hexagonal-diamond germanium (P63/mmc, No. 194), (11-20) face, 6.0 Å film, hydrogen-capped / GGA-PBEsol / E_surf with the bulk solid and H2 molecules as reference states 0.360 J m⁻²
nickel monogermanide, (001) thin film, about 9 Å thick / GGA-PBE (remark: doubtful) / DOS within ~0.2 eV of E_F 0.482 states/eV per atom
tetragonal carborundum (I-4m2, No. 119), B-for-C substitution, under +1% of biaxial strain in the (001) plane, 1 in 27 / r2SCAN meta-GGA (remark: doubtful: it includes the strain energy of another functional's geometry) / substitution energy E_sub 2.53 eV
cubic TiW intermetallic (Pm-3m, No. 221), neutral W vacancy, 32-atom cell / LAK / DOS within ~0.4 eV of E_F 1.363 states/eV per atom